Simulation summary

At the HISS level, a Ga dangling bond (backed by two As and one O) with Si in place of the Ga near the interface of Al2O3 on cation-terminated In0.5Ga0.5As(001) (0.3 Å into the In0.5Ga0.5As from interface 2, the lower cation-terminated (001) face of In0.5Ga0.5As against Al2O3) (remark: one site in one model; shallow levels aren't counted) shows a q(E<sub>F</sub> = E<sub>VBM</sub>), In<sub>0.5</sub>Ga<sub>0.5</sub>As of 2 e and a lowest-energy charge state with the Fermi level at the In<sub>0.5</sub>Ga<sub>0.5</sub>As CBM of 1 e.